First-principles data

When Cu2BiInSe4 in I-42m is calculated with r²SCAN, the cell parameter a is 5.996 angstrom and the lattice parameter c is 11.66 angstrom.
We ran r2SCAN+rVV10 on Hf4NiSn in P4/mcc and found that its formation enthalpy is -0.32 eV atom⁻¹.
We ran GAM on Nb3As2P in Imm2 (remark: doubtful: it includes the strain energy of another functional's geometry) and found that its formation enthalpy is -0.40 eV atom⁻¹.
When the (100) surface of NaLiTe in P4/nmm (11.2 Å film) is calculated with r2SCAN+rVV10, the surface energy σ is 0.52 J/m2.
We ran PBEsol on the La_Nb defect in ferroelectric LiNbO3 in R3c (site fraction 1/8) (remark: doubtful) and found that its computed largest gap near E_F is 2.617 eV. In the lab, undoped LiNbO3 (trigonal, R3c) shows a band gap of 4.2 eV (single crystal).
We ran HSE06 on Cs5HBr4 in I4/mmm and found that its cell volume per atom is 47.5 A^3/atom.
We ran r2SCAN+D3(BJ)-ATM on the Mo_Ti^0 defect in TiMoCN in P6_3mc (32-atom supercell, elemental reference states) and found that its E_f is 1.08 eV.
When a (100)-oriented Rb2TiCl4Br2 surface in I4/mmm (10.7 Å slab) is calculated with HISS, the EA is 4.31 eV.